Computed values

[DFT (r2SCAN)] tetragonal BaCrS2 (space group P4/nmm, #129): mean density of states in a window of roughly ±0.2 eV centred on EF = 0.123 states/eV per atom, spin polarization near EF = 97.02 %, max. atomic spin moment ms = 3.626 Bohr magnetons
[hybrid DFT (HSE06)] tetragonal Sc2InAlN4 (space group P4mm, #99), (110)-oriented surface, slab thickness = 6.7 Å: mean nearest-neighbour distance = 2.103 Å, z_max − z_min of the slab's atomic positions = 4.664 Å, separation of the closest pair of atoms = 1.946 Å
[MACE-MPA-0 (machine-learned potential)] Fe3AlSi2 (space group P4/mmm): E_f = -0.48 eV/atom
[HSEsol] orthorhombic InMnF3 (space group Ama2, #40), (100)-oriented surface, slab thickness = 8.1 Å (remark: not the ground state): calculated band-gap energy = 3.69 eV
[BLYP] hexagonal TaTiPtAl3 (space group P6_3mc, #186): mean density of states in a window of roughly ±0.4 eV centred on EF = 0.742 states/eV per atom, enthalpy of mixing ΔH_mix from the P63/mmc end members Ta2PtAl3 and Ti2PtAl3 = 12.96 meV/atom
[MS-PBEl] tetragonal Sr3Ir4Sn4 (space group I-42m, #121), neutral H in an interstitial position, 33 atoms per supercell, pure elements as reference (remark: doubtful: it includes the strain energy of another functional's geometry): defect formation energy = 0.06 eV
[DFT (r2SCAN)] half-Heusler ThRhSb, Se incorporated on the Sb sublattice, 1 of 8 replaced: substitutional energy = 0.23 eV
[optB88-vdW] monoclinic Hf2TiSnS8 (space group C2/m, #12), sheet, thickness of 2 layers: electron affinity = 6.20 eV